Calculated properties

* N at the coincidence interface of Ir(111) with N-terminated WC-type TaN(0001), one solute atom per 1.02 nm², matched at 16:13 surface cells, rotated by 13.9°, TaN strained by 2.7% and 2.7%: RPBE (remark: not checked against measurements; an idealized interface, with no sites tried inside the TaN) lowest segregation energy, referenced to an interstitial site in bulk Ir (negative values favour segregation) -1.49 eV